Calculated properties

amorphous SiO2 with 4.1 OH per nm², I atom (bonded to Ti; one of 2 alike) of intact adsorbed TiI4, coverage 0.69 per nm² by HSE06 ΔSCF on r2SCAN+rVV10 geometries (remark: its lab check passed, but had no case like this; one small patch, and a learned potential made the glass; the surface is metastable, as it has a lower form) -> core-level I 3d5/2 binding energy (from the vacuum level of the adsorbate-free surface, calibrated to one measured line) 624.18 eV
pristine NiAl (110) facet, I atom (bonded to Si, and to Ni of the surface) of intact adsorbed SiI4, coverage 1.08 per nm² by r2SCAN ΔSCF on r2SCAN+rVV10 geometries (remark: its lab check passed, but had no case like this; at best metastable, as a reacted form is lower) -> core-level I 3d5/2 binding energy (from the Fermi level, calibrated to one measured line) 620.20 eV